{"compound": "GeSeO6Te", "space_group": "P213, No. 198", "system": "(1 1 0) slab", "method": "r2SCAN+rVV10", "surface energy [J/m²]": 1.01}
{"compound": "LuKO2", "space_group": "R-3m, No. 166", "system": "(0001) slab", "method": "r²SCAN", "surface energy [J/m²]": 0.82}